[r²SCAN] Ti-doped wurtzite Al0.67Sc0.33N with Ti on 6.25% of cation sites and charge-compensating vacancies on 2.08% of cation sites, zero stress, one Al28Sc16Ti3N48 special quasirandom structure (SQS), single-domain (remark: not checked against measurements): piezoelectric constant e33 = 2.89 C/m², piezoelectric constant e31 = -0.73 C/m², piezoelectric constant e15 = -0.13 C/m², piezoelectric constant e31,f of a clamped film = -2.94 C/m²